Computed values

Task: estimate the r²SCAN result for the Au-Be compound Au$_{7}$Be (C2/m).
Answer: volume per atom 17 Å3/atom